First-principles data

MoO₂F₂* → MoOF₂* + O* on Mo(110) already carrying 14.3 × 10¹⁴ Zn adatoms/cm², 1.12 nm² surface supercell
functional: rev-vdW-DF2
remark: this method missed its lab check on clean surfaces' barriers; the barrier may be too high, as the path starts above the reactants' lowest state; the clean surface was searched harder than the layer
energy of the transition state less that on the clean surface, both relative to the gas: 4.21 eV